r2SCAN run on BeIr2Si (#225) finished: shear modulus μ = 120 GPa, Young's modulus = 317 GPa
r2SCAN run on Cu3Te2 (#99) finished: shear modulus μ = 25 GPa, Young's modulus = 66 GPa
r2SCAN+rVV10 run on Ba2CuGa (#160) finished: shear modulus μ = 5 GPa, Young's modulus = 14 GPa
r2SCAN+U run on TmCu4Al7O16 (P2/m) finished: shear modulus μ = 78 GPa, Young's modulus = 206 GPa
r2SCAN run on Na3CuO2 (Ibam) finished: shear modulus μ = 32 GPa, Young's modulus = 81 GPa
r2SCAN run on Al3CuP2Se2 (#115) finished: shear modulus μ = 39 GPa, Young's modulus = 102 GPa
r2SCAN+rVV10 run on CaMgPd (#62) finished: shear modulus μ = 25 GPa, Young's modulus = 64 GPa
r2SCAN run on CaGaP (#62) finished: shear modulus μ = 37 GPa, Young's modulus = 91 GPa